DFT results

Compound & Symmetry & Functional & Remark & Result \\
\hline
YMg$_{2}$Fe$_{9}$ & #166 & r2SCAN & - & largest atomic magnetic moment 2.77 μ_B; μ_0M_s 1.46 T; absolute DOS spin polarization at E$_{F}$ 61 %; energy of the lowest non-ferromagnetic order relative to the ferromagnetic state 15 meV per magnetic atom \\
Ca$_{3}$C$_{3}$Cl$_{2}$ & #63 & r2SCAN & - & atomic volume 18.5 Å³ per atom \\
ordered AgI$_{1.5}$Br$_{0.5}$(13-1) surface & #2 & r²SCAN+rVV10 & - & surface energy σ 0.26 J/m^2 \\
ordered In$_{0.5}$Al$_{0.5}$O & #166 & r2SCAN & - & elastic shear modulus 101 GPa; E-modulus 253 GPa \\
Sr2Fe4GeP3 & Amm2 & r2SCAN & - & net magnetic moment μ 0.00 μB per atom \\
KNa$_{2}$FeO$_{3}$ & #62 & r2SCAN & - & stabilization energy of the best altermagnetic state over the best non-altermagnetic state -218.9 meV per magnetic atom \\
Sm$_{2}$PdO$_{4}$ & #14 & HSE06 & 4f levels left out & calculated smallest direct band-gap energy E$_{g}$,dir 1.81 eV \\
MnRuAs & #189 & r2SCAN & - & enthalpy of formation -0.39 eV atom⁻¹ \\
BaMnF$_{5}$ & #19 & r²SCAN+U & - & volumetric mass density 4.79 g/cm^3; energy relative to the most stable decomposition products -27 meV atom⁻¹ \\
BSe$_{2}$ & #14 & G₀W₀@r²SCAN & - & calculated difference between the direct and fundamental G0W0 band gaps without excitonic effects 0.07 eV \\
ScAsSe & #129 & r²SCAN+rVV10 & - & enthalpy of formation -1.42 eV atom⁻¹ \\
Fe6Ge2Si & P-62m & r2SCAN & - & elastic shear modulus 68 GPa; E-modulus 180 GPa \\
V2Mn4Al3 & P-3m1 & r2SCAN & - & net magnetic moment μ 0.00 μB per atom \\
Zr$_{5}$HgPb$_{3}$(10-10) surface & #193 & r2SCAN & - & surface energy σ 1.24 J/m^2 \\
CoC$_{4}$H$_{2}$O$_{4}$·3H$_{2}$O & #2 & r²SCAN+U+rVV10 & the magnetic order is undecided & net magnetic moment μ 0.15 μB per atom \\
SnSbSe & #12 & HSE06 & - & calculated band gap 0.59 eV \\